Calculated properties

Q: What does DFT-r2SCAN give for orthorhombic Mo1 Nb1 Zr1 (space group #74)?
A: The energy of formation is -0.1 eV/atom.

Q: What does DFT-PBEsol give for monoclinic Mg2 S5 Se2 Te3 Zn8 (space group #6)?
A: The energy of formation is -0.7 eV/atom.

Q: What does DFT-r2SCAN give for MoCoNi2 (space group I4/mmm) (remark: doubtful: a missing or small moment may come from starting with too little spin, or none)?
A: The energy of formation is 0.1 eV/atom.

Task: estimate the BEEF-vdW result for monoclinic Hf1 P4 Sb4 Sc1 Zr6 (space group #8) (remark: doubtful: it includes the strain energy of another functional's geometry).
Answer: energy of formation -1.1 eV/atom

Task: estimate the DFT-r2SCAN result for trigonal ordered Hf0.5Ti1.5Al (space group #164).
Answer: energy of formation -0.3 eV/atom

Q: What does DFT-r2SCAN give for hexagonal Al3 Cu2 Sc1 (space group #191)?
A: The energy of formation is -0.4 eV/atom.

Q: What does PET-OMat-S (machine-learned potential) give for Rb2Na3Br5 (space group C2/m)?
A: The energy of formation is -1.7 eV/atom.

Q: What does DFT-PBEsol give for orthorhombic Cu1 Ni1 Ru1 (space group #44)?
A: The energy of formation is 0.2 eV/atom.

Task: estimate the PET-OMAD-S (machine-learned potential) result for hexagonal Ba2 Cl2 P1 Tl1 (space group #187).
Answer: energy of formation -1.4 eV/atom

Q: What does DFT-HSE06 give for a two-dimensional structure of monoclinic F8 Ge2 Zr1 (space group #12) (1 layer) (remark: doubtful: it includes the strain energy of another functional's geometry)?
A: The energy of formation is -2.9 eV/atom.

Task: estimate the DFT-PBEsol result for Zr2Cu3Ga (space group Fmmm).
Answer: energy of formation -0.3 eV/atom

Task: estimate the DFT-PBEsol result for BaMgO2 (space group Pnma).
Answer: energy of formation -2.6 eV/atom

Task: estimate the DFT (LDA) result for a two-dimensional structure of monoclinic Mo1 Nb1 S3 Se1 (space group #6) (1 layer) (remark: doubtful: it includes the strain energy of another functional's geometry).
Answer: energy of formation -1.0 eV/atom

Q: What does SevenNet-0 (machine-learned potential) give for monoclinic Ge5 Ni4 Si1 Sn2 Sr4 (space group #8)?
A: The energy of formation is -0.5 eV/atom.

Task: estimate the r2SCAN+rVV10 result for Ta3WMo2 (space group P4/mmm).
Answer: energy of formation -0.2 eV/atom

Task: estimate the AM05 result for monoclinic Cd1 Mg3 Te6 Zn2 (space group #8) (remark: doubtful: it includes the strain energy of another functional's geometry).
Answer: energy of formation -0.6 eV/atom

Task: estimate the r2SCAN+SOC result for orthorhombic Ge3 Pt2 W1 (space group #26) (remark: doubtful: it includes the strain energy of another functional's geometry).
Answer: energy of formation -0.2 eV/atom

Q: What does rev-vdW-DF2 give for BiSb5Se4S2Te3 (space group P1)?
A: The energy of formation is -0.2 eV/atom.

Q: What does DFT (LDA) give for tetragonal ordered Mg0.5Zn0.5Zr2 (space group #123) (remark: doubtful: it includes the strain energy of another functional's geometry)?
A: The energy of formation is -0.1 eV/atom.

Task: estimate the DFT-HSE06 result for monoclinic Ag2 Li3 Lu1 (space group #12).
Answer: energy of formation -0.1 eV/atom

Q: What does rVV10 give for rhombohedral Ge1 P1 (space group #160)?
A: The energy of formation is 0.0 eV/atom.
In experiments on Ge1 P1 (C2/m), the formation enthalpy is -21 kJ/mol (298.15 K).

Task: estimate the r2SCAN+rVV10 result for a two-dimensional structure of monoclinic Nb1 Te4 W1 (space group #8) (1 layer).
Answer: energy of formation -0.2 eV/atom

Task: estimate the DFT-PBEsol result for orthorhombic As1 Cd1 Na1 (space group #62).
Answer: energy of formation -0.4 eV/atom

Q: What does DFT-PBEsol give for hexagonal La1 Lu1 O3 (space group #194)?
A: The energy of formation is -3.6 eV/atom.